Formula	Symmetry	Functional	Electron effective mass [m_e]
AlCsTe2	Ama2	PBEsol	0.62